DFT results

Task: estimate the DFT (r2SCAN) result for rhombohedral BaCdC₂O₆ (R3̄).
Answer: crystal density 4.42 g/cm3, formation energy ΔE_cp relative to the most competing phases 31 meV atom⁻¹ and cohesion energy 5.49 eV/atom

Task: estimate the DFT (r2SCAN) result for hexagonal ScSe (P6₃/mmc).
Answer: bulk modulus B 87 GPa

Task: estimate the DD-r²SCANH with spin-orbit coupling result for tetragonal Al₂CTe (I4̄2d).
Answer: bandgap difference (lowest direct − fundamental, DD-r2SCANH) 0.00 eV

Q: What does r²SCAN+U give for Cu4Mo5O17 (P-1)?
A: The theoretical smallest direct gap is 1.29 eV and the theoretical E_g (with SOC) is 1.28 eV.

Task: estimate the G0W0@r²SCAN result for rhombohedral Zn₄AuPt₂ (R3̄m) (start: r²SCAN).
Answer: excited-electron lifetime at 2 eV from one-shot GW 13.0 fs, hot-electron inelastic mean free path at 2 eV calculated with G0W0 14.9 nm, τ_h at 2 eV (G₀W₀) 13.6 fs, hole IMFP at 2 eV (G0W0) 4.7 nm and hot-electron inelastic mean free path at 5 eV calculated with G0W0 3.0 nm

Q: What does DFT (r2SCAN) give for a (101̄1)-oriented hexagonal LaF₃ surface (P6₃/mmc)?
A: The surface energy σ is 0.70 J m⁻².

Q: What does Meep, on r²SCAN with the gap of HSE06 give for orthorhombic CrNa₂O₄ (Cmcm)?
A: The 193 nm extinction ratio as a wire-grid polarizer is 23.6 dB and the TM transmittance of the wire-grid polarizer at 193 nm is 35 %.

Q: What does DFT (r2SCAN) give for orthorhombic GaIrSr₂ (Amm2)?
A: The bulk modulus B is 41 GPa.

Q: What does r²SCAN+rVV10 give for cubic ordered Mg₀.₂₅Hg₀.₇₅Te (P4̄3m)?
A: The V/N is 34.4 Å3/atom.

Task: estimate the hybrid DFT (HSE06) result for orthorhombic ErSeI (Pmmn) (remark: 4f levels left out).
Answer: theoretical band-gap energy 2.99 eV

Q: What does DFT (r2SCAN) give for orthorhombic Sr₃SiO (Pnma)?
A: The r2SCAN Boltzmann-transport lattice thermal conductivity κ_l along the best-conducting direction at room temperature is 2.75 W/m-K.

Task: estimate the r²SCAN+rVV10 result for monoclinic HgCu₂GeTe₂Se₂ (C2).
Answer: enthalpy of formation -0.20 eV/atom

Q: What does Boltzmann equation in r²SCAN, with Cu's mass set to 107.9 give for tetragonal AlGaCu₂Te₄ (I4̄) (temperature: 300, mass of: Cu, mass: 107.9)?
A: The four-phonon contribution to the total scattering rate of heat-carrying phonons at room temperature with one element's mass modified (BTE, r2SCAN) is 12.1 %, the phonon mean free path at 50% cumulative lattice thermal conductivity at room temperature (BTE, r2SCAN, one element's mass changed) is 250.7 nm, the κ_L along a at room temperature (BTE, r2SCAN, one element's mass modified) is 6.25 W/m-K, the b-axis lattice thermal conductivity at room temperature (BTE, r2SCAN) with the atomic mass of one element changed is 6.25 W/m-K and the phonon thermal conductivity in the c direction at room temperature from the BTE with r2SCAN force constants and one element assigned a different mass is 6.44 W/m-K.

Task: estimate the DFT (r2SCAN) result for a (312̄)-oriented monoclinic OsTi₅ surface (C2/m).
Answer: WF 4.40 eV

Task: estimate the DFT (r2SCAN) result for monoclinic AgRh₂Ba₆ (C2/m).
Answer: enthalpy of formation -0.22 eV/atom

Q: What does an independent-particle absorption spectrum (r²SCAN, shifted to r²SCAN+rVV10's gap) give for orthorhombic Al₂Ca₅As₆ (Pbam)?
A: The theoretical optical absorption edge minus bandgap is 0.58 eV.

Task: estimate the HSEsol result for tetragonal SnCdAg₂Te₄ (I4̄2m).
Answer: enthalpy of formation -0.28 eV/atom

Q: What does r²SCAN, for the best-conducting or the mean polarisation give for monoclinic TiCrTe₄ (C2/m) (remark: above a zero of ε1 at 0.96 eV that is too damped to count)?
A: The first plasmon energy E_p (best-conducting or mean polarisation) is 17.45 eV.

Q: What does r²SCAN+rVV10 give for monoclinic Sc₂PbTe₄ (C2/m)?
A: The bulk modulus B is 39 GPa.

Task: estimate the DFT (r2SCAN) result for Mo2GaC MAX phase (P63/mmc).
Answer: rms Fermi velocity 5.06 10⁵ m/s, plasma frequency for light polarized along a 5.85 eV, ħω_p,b 5.85 eV and c-axis plasma frequency 3.82 eV

Task: estimate the DFT (r2SCAN) result for orthorhombic AlCa₅ (Pnma).
Answer: highest magnetic moment on any atom 0.12 μ_B, saturation magnetisation μ_0M_s 0.02 T and absolute spin polarisation at the Fermi level 3 %

Task: estimate the hybrid DFT (HSE06) result for Ge2SeS2 (Cc).
Answer: theoretical smallest direct gap 2.50 eV

Q: What does hybrid DFT (HSE06) give for rhombohedral ordered Ga₀.₂Al₀.₈Sb (R3m)?
A: The enthalpy of formation is -0.28 eV/atom.

Task: estimate the Boltzmann equation in r²SCAN result for Cu2SiS3 (Cmc21).
Answer: ratio of coherence conductivity κ_c to total lattice thermal conductivity κ_L at room temperature (BTE with the r2SCAN functional) 1.90 %, ratio of largest to smallest principal lattice thermal conductivity at room temperature from the phonon Boltzmann equation at the r²SCAN level 1.12, r2SCAN BTE phonon thermal conductivity κ_ph in the direction of poorest heat conduction at room temperature 5.76 W/m-K, average relative linewidth ⟨Γ/ω⟩ at room temperature from the r2SCAN phonon Boltzmann equation 2.98 % and avg. lattice thermal conductivity (LTC) at room temperature with the r2SCAN meta-GGA 6 W/m-K
In the lab, Cu2SiS3 (Cmc21) shows a thermal conductivity of 2.3 W/(m K) (high-temperature form, 300 K).